When a neutral Pd interstitial in Pd2SnSe3 (space group P-3) (36-atom cell) is calculated with LDA, the D(E) averaged from about 0.4 eV below to about 0.4 eV above E<sub>F</sub> is 0.507 states/eV per atom.
When the point defect Ga<sub>Cu</sub> (q = 0) (site 2 of 2) in ordered Cu<sub>3</sub>In<sub>0.5</sub>Ga<sub>0.5</sub> (space group P-6m2, no. 187) (24-atom simulation cell, with respect to the elemental phases) is calculated with HSE06 (remark: doubtful: it includes the strain energy of another functional's geometry), the defect formation enthalpy ΔH<sub>f</sub> is 0.1 eV.
We ran LDA on BaTl2MoWO8 (space group R3m) (remark: doubtful: it includes the strain energy of another functional's geometry) and found that its formation enthalpy is -2.3 eV per atom.
When the (010) surface of AgH3NBr (space group P21/m) (5.9 Å film) is calculated with PET-OMat-S (machine-learned potential), the γ<sub>surf</sub> is 0.1 J m⁻².
When a neutral Ta-on-Al antisite (next to 5 Al, 8 Fe and 1 Ta) in TaFe4Al3 (space group P4/mmm) (32-atom cell) is calculated with r2SCAN (remark: doubtful: the cells may be in different spin or electronic states, so their differences needn't come from the stated change), the D(E) averaged from about 0.4 eV below to about 0.4 eV above E<sub>F</sub> is 0.590 states/eV per atom, the spin polarization near E<sub>F</sub> is -31.82 % and the net spin magnetisation per cell is 13.6 μB.
We ran r2SCAN+SOC on a (0 1 0) slab of BaCuSn (space group C2/m, no. 12) (8.7-Å-thick slab) and found that its D(E) averaged from about 0.2 eV below to about 0.2 eV above E<sub>F</sub> is 0.412 states/eV per atom.
When the point defect V<sub>Ta</sub> (q = 0) in TaZnAl<sub>2</sub> (space group P4/mmm, no. 123) (32-atom supercell) is calculated with r2SCAN, the D(E) averaged from about 0.4 eV below to about 0.4 eV above E<sub>F</sub> is 0.285 states/eV per atom.
We ran PBEsol on the (110) surface of CuIn3 (space group P21/m) (10.6 Å film) and found that its work function Φ is 4.0 eV.